Simulation summary

Formula & Space group & System & Method & Paramagnetic ρ_DMFT(600 K) [μΩ-cm] & S(600 K) from paramagnetic DMFT [μV/K] \\
\hline
Co2VAl & Fm-3m & double counting: fixed, bands: pbesol, kelvin: 600 & PBEsol+DMFT at 600 K with a fixed double counting, paramagnetic, with an assumed rate for phonons & 122 & -35 \\